Formula & Space group & Case & Functional & Remark & M$_{tot}$ per cell [μB] & Largest atomic spin magnetic moment [μB] \\
\hline
CaCu$_3$Sn$_4$O$_{12}$ & Im$\bar{3}$, #204 & Se$_{\mathrm{O}}$, 1 in 24 & PBEsol & - & 5.986 & 0.606 \\
Li$_5$GaS$_4$ & P2$_1$/m, #11 & I$_{\mathrm{S}}$ (site 1 of 3), 1 in 16 & r2SCAN & - & 1 & 0.247 \\
trirutile-type NiTa$_2$O$_6$ & - & Ca$_{\mathrm{Ta}}$, 1 in 8 & HISS & - & 5 & 1.599 \\
lambda-MnO$_2$ & - & Cr$_{\mathrm{Mn}}$, 1 in 8 & r²SCAN+rVV10 & not the ground state & 23 & 2.702 \\